DFT results

hexagonal zirconium diboride in #191, H bound to the Zr vacancy, H coordinated by 1 B | DFT (r2SCAN) (remark: not checked against measurements) | binding energy of interstitial H to the vacancy (positive if they attract, without zero-point energy): 1.17 eV | binding energy of interstitial H to the vacancy (positive if they attract, with zero-point energy): 1.21 eV
hexagonal tantalum nitride in #189, H bound to the N vacancy, H with 5 Ta and 2 N neighbors | RPBE on rescaled r2SCAN geometries (remark: not checked against measurements) | binding energy of interstitial H to the vacancy (positive if they attract, without zero-point energy): 0.73 eV | binding energy of interstitial H to the vacancy (positive if they attract, with zero-point energy from r2SCAN): 0.79 eV
trigonal diniobium nitride in #162, H bound to the N vacancy, energetically most favorable N site, H adjacent to 6 Nb | RPBE on rescaled r2SCAN geometries (remark: not checked against measurements) | binding energy of interstitial H to the vacancy (positive if they attract, without zero-point energy): 0.57 eV | binding energy of interstitial H to the vacancy (positive if they attract, with zero-point energy from r2SCAN): 0.56 eV
Zr in P63/mmc, H trapped at a vacancy, H next to 3 Zr | DFT (r2SCAN) | binding energy of interstitial H to the vacancy (positive if they attract, without zero-point energy): 0.28 eV | binding energy of interstitial H to the vacancy (positive if they attract, with zero-point energy): 0.31 eV